Computed values

1. monoclinic YCmCl₆ [No. 5]: r2SCAN+rVV10 total magnetic moment 7 μB per formula unit, magnetization 0.33 T